{"formula": "K3TeO3F3", "sg": "No. 146", "xc": "SevenNet-l3i5 (machine-learned potential)", "lowest optical phonon at the zone centre (negative if imaginary) [cm⁻¹]": 60.96}
{"formula": "ordered Cd0.25Hg0.75Te", "sg": "No. 215", "xc": "PET-OMat-S (machine-learned potential)", "energy of mixing from CdTe and HgTe in the F-43m structure [meV/atom]": 4.052}
{"formula": "zinc silicon nitride", "sg": "No. 160", "xc": "HSE06+D3(BJ)", "theoretical band gap [eV]": 2.1}
{"formula": "CdPb4S5", "sg": "Immm", "xc": "PBEsol", "volume [Å³/atom]": 25}
{"formula": "Zr3W2", "sg": "I4/mmm", "xc": "HSE06", "elastic constant C33 [GPa]": 109.6, "elastic constant C44 [GPa]": 25.06, "Poisson's ratio (Hill average)": 0.368, "longitudinal speed of sound in a polycrystal [km/s]": 3.789, "transverse speed of sound in a polycrystal [km/s]": 1.729, "elastic Debye temperature [K]": 214.0}
{"formula": "AuBiO2", "sg": "No. 12", "xc": "r²SCAN", "lattice constant a [Å]": 12.12, "lattice constant b [Å]": 3.595, "lattice constant c [Å]": 6.749, "density [g/cm³]": 10.02, "mean distance to the nearest neighbour [Å]": 2.051, "β of the conventional cell [°]": 99.32}
{"formula": "MnAu2", "sg": "No. 139", "xc": "PBEsol+DMFT", "theoretical band gap [eV]": 0.0}
{"formula": "TaBrCl", "sg": "No. 156", "xc": "LDA", "remark": "doubtful: the cells may be in different spin or electronic states, so their differences needn't come from the stated change", "formation energy [eV/atom]": -1.2}